{"compound": "the first transition state in the aqueous cleavage of the Si-O bond of Si(CH=CH2)(OH)2-OSiH3 (a cluster model of a low-k film or a silane's monolayer) by water (helped by H3PO4)", "system": "3 further explicit waters, etchant at 1 mol/L, associative path; at this point: Si-O forms", "method": "B3LYP-D4/C-PCM", "internuclear distance of the scissile Si–O bond to the leaving group [Å]": 1.678, "magnitude of the imaginary wavenumber [cm^-1]": 91, "Si-O distance (forming bond) [Å]": 2.260, "angle between the forming bond and the leaving-group bond [°]": 178}
{"compound": "the eighth intermediate in the aqueous cleavage of the Si-O bond of Si(NH2)2(OH)-OSiH3 (a cluster model of silicon oxynitride) by water (helped by H3PO4)", "system": "3 further explicit waters, etchant at 1 mol/L, associative path; at this point: adduct", "method": "B3LYP-D4/C-PCM", "internuclear distance of the scissile Si–O bond to the leaving group [Å]": 1.922}
{"compound": "the third transition state in the aqueous cleavage of the Si-O bond of SiF3-OSi(CH3)3 (a cluster model of a silylated oxide or low-k film) by acid hydrolysis with H3O⁺", "system": "3 further explicit waters, etchant at 1 mol/L, associative path; at this point: H transfer", "method": "B3LYP-D4/C-PCM", "internuclear distance of the scissile Si–O bond to the leaving group [Å]": 1.700, "magnitude of the imaginary wavenumber [cm^-1]": 393}
{"compound": "the first transition state in the aqueous cleavage of the Si-O bond of Si(OSiH3)2(OH)-OSiH3 (a cluster model of SiO2) by NH2OH (by its O)", "system": "3 further explicit waters, etchant at 1 mol/L, associative path; at this point: Si-O forms", "method": "B3LYP-D4/C-PCM", "internuclear distance of the scissile Si–O bond to the leaving group [Å]": 1.636, "magnitude of the imaginary wavenumber [cm^-1]": 86, "Si-O distance (forming bond) [Å]": 2.320, "angle between the forming bond and the leaving-group bond [°]": 79}
{"compound": "the reactant complex of the gas-phase reaction Si(CH3)3(OCH3) + SiF(OH)(OSiH3)2 → Si(CH3)3(OSiF(OSiH3)2) + CH3OH", "system": "singlet; second reactant: a molecular model of a silanol beside a fluoride; surface modeled: silica", "method": "ωB97X-D3(BJ)", "scissile Si–O bond distance [Å]": 1.68, "Mayer bond order of the Si–O bond broken in the reaction": 0.98, "scissile H–O bond distance [Å]": 0.98, "Mayer bond order of the H–O bond broken in the reaction": 0.90, "Si–O distance (bond formed in the reaction) [Å]": 3.78, "Si–O Mayer BO (bond made in the reaction)": 0.00}
{"compound": "second intermediate in the aqueous cleavage of the Si-O bond of Si(CH2SiH3)(OH)2-OSiH3 (a cluster model of a low-k film or a silane's monolayer) by H3PO4", "system": "3 further explicit waters, etchant at 1 mol/L, associative path; at this point: adduct", "method": "B3LYP-D4/C-PCM", "internuclear distance of the scissile Si–O bond to the leaving group [Å]": 1.731}
{"compound": "fourth transition state in the aqueous cleavage of the Si-O bond of Si(OSiH3)2F-OSiH3 (a cluster model of SiO2) by NH3", "system": "3 further explicit waters, etchant at 1 mol/L, associative path; at this point: Si-O breaks", "method": "B3LYP-D4/C-PCM", "remark": "the vibrations don't confirm a saddle", "internuclear distance of the scissile Si–O bond to the leaving group [Å]": 2.752, "magnitude of the imaginary wavenumber [cm^-1]": 24}
{"compound": "TS1 structure on the aqueous-phase pathway for Si–O scission of Si(OH)2F-OSi(OH)3 (a molecular model of SiO2) by the H2PO4⁻ anion", "system": "3 further explicit waters, etchant at 1 mol/L, associative path; at this point: Si-O forms", "method": "B3LYP-D4/C-PCM", "internuclear distance of the scissile Si–O bond to the leaving group [Å]": 1.629, "magnitude of the imaginary wavenumber [cm^-1]": 156, "Si-O distance (forming bond) [Å]": 2.288, "angle between the forming bond and the leaving-group bond [°]": 83}
{"compound": "intermediate in the aqueous cleavage of the Si-O bond of Si(OCH3)2(CH=CH2)-OCH3 by acid hydrolysis with H3O⁺", "system": "3 further explicit waters, etchant at 1 mol/L, associative path; at this point: adduct", "method": "B3LYP-D4/C-PCM", "internuclear distance of the scissile Si–O bond to the leaving group [Å]": 2.089}
{"compound": "second transition state in the aqueous cleavage of the Si-O bond of Si(OH)3-OAl(OH)2(H2O) (a cluster model of a silicate of Al) by H3PO4", "system": "3 further explicit waters, etchant at 1 mol/L, associative path; at this point: H transfer", "method": "B3LYP-D4/C-PCM", "internuclear distance of the scissile Si–O bond to the leaving group [Å]": 1.684, "magnitude of the imaginary wavenumber [cm^-1]": 582}
{"compound": "gas-phase transition state leading from Si(OCH3)3(CH2CH2CH3) + C6H5OH to Si(OCH3)2(OC6H5)(CH2CH2CH3) + CH3OH", "system": "singlet path; second reactant: a molecular model of a phenolic hydroxyl; surface modeled: an oxidised carbon mask, or a resist", "method": "ωB97X-D3(BJ)", "d(Si–O) of the breaking bond [Å]": 1.82, "Mayer bond order of the scissile silicon–oxygen bond": 0.75, "d(H–O) of the breaking bond [Å]": 1.43, "Mayer bond order of the scissile hydrogen–oxygen bond": 0.23, "Si-O distance (forming bond) [Å]": 2.02, "Mayer bond order (MBO) of the Si–O bond being formed": 0.56}
{"compound": "second transition state in the aqueous cleavage of the Si-O bond of Si(OH)3-OSi(OH)3 (a cluster model of SiO2) by two HF", "system": "3 further explicit waters, etchant at 1 mol/L, its parts already together, associative path; at this point: Si-O breaks and 2 H transfers", "method": "B3LYP-D4/C-PCM", "internuclear distance of the scissile Si–O bond to the leaving group [Å]": 2.257, "magnitude of the imaginary wavenumber [cm^-1]": 140}
{"compound": "intermediate species in Si–O bond rupture via F⁻ attack on Si(OSiH3)3-OSiH3 (a molecular model of SiO2) in aqueous medium", "system": "3 further explicit waters, etchant at 1 mol/L, associative path; at this point: adduct", "method": "B3LYP-D4/C-PCM", "internuclear distance of the scissile Si–O bond to the leaving group [Å]": 1.763, "Si–F distance to the incoming group [Å]": 1.749, "angle between the newly bound group and the leaving group at the reaction center [°]": 179}
{"compound": "second transition state in the aqueous cleavage of the Si-O bond of Si(OH)3-OPO(OH)2 (a cluster model of phosphosilicate glass) by HF2⁻", "system": "3 further explicit waters, etchant at 1 mol/L, associative path; at this point: Si-O breaks", "method": "B3LYP-D4/C-PCM", "internuclear distance of the scissile Si–O bond to the leaving group [Å]": 2.190, "magnitude of the imaginary wavenumber [cm^-1]": 128}
{"compound": "gaseous Si(OMe)2(OEt)⁺", "system": "singlet, cation of: ethoxodimethoxosilicon", "method": "ωB97X-D3(BJ)", "distance from central Si to ligand O [Å]": 1.563, "smallest angle between two Si–O bonds at the same Si atom [°]": 119, "largest O–Si–O bond angle [°]": 121}
{"compound": "intermediate in the aqueous cleavage of the Si-O bond of Si(OH)2-O in the ring Si(OH)2O(SiH2O)4 (a cluster model of SiO2) by HF", "system": "3 further explicit waters, etchant at 1 mol/L, associative path; at this point: adduct", "method": "B3LYP-D4/C-PCM", "internuclear distance of the scissile Si–O bond to the leaving group [Å]": 1.775, "Si–F distance to the incoming group [Å]": 1.739, "angle between the newly bound group and the leaving group at the reaction center [°]": 179}